DFT results

SrHg2O3 [Immm] by r²SCAN+D4 (remark: doubtful: it includes the strain energy of another functional's geometry) => formation energy -1.17 eV/atom
Te$_{4}$Sb$_{3}$AsCl$_{4}$ [Cm] by r²SCAN+D3(BJ) => formation energy -0.46 eV/atom
Re$_{3}$Ru$_{5}$ [P$\bar{6}$m2] by r2SCAN => formation energy -0.06 eV/atom
SrNiCu$_{2}$ [R$\bar{3}$m] by SCAN => formation energy -0.05 eV/atom
AlIn$_{3}$SnO$_{8}$ [Cm] by LDA (remark: doubtful: it includes the strain energy of another functional's geometry) => formation energy -2.17 eV/atom
CaLa$_{2}$AgAl$_{3}$Ge$_{2}$ [Amm2] by MS-PBEl => formation energy -0.59 eV/atom
Sn$_{2}$AsI [R$\bar{3}$m] by PET-OMAD-S (machine-learned potential) => formation energy -0.25 eV/atom
Ru$_{2}$RhAl$_{3}$ [Cmmm] by r2SCAN => formation energy -0.90 eV/atom
Zr$_{3}$Ir$_{2}$AgAl$_{3}$ [P$\bar{6}$2m] by PET-MAD-S 1.6 (machine-learned potential) => formation energy -0.78 eV/atom
Co$_{2}$NbSi$_{3}$ [P$\bar{4}$m2] by PET-OMat-S (machine-learned potential) => formation energy -0.43 eV/atom
BaRuTe [P-6m2] by N12 => formation energy -0.31 eV/atom
AuAg [Pmmn] by PBEsol => formation energy -0.04 eV/atom; vs lab value: Ag0.5Au0.5 (alloy, Fm-3m): formation enthalpy = -0.95 kcal/mol, or -0.0412 eV/atom (solid solution)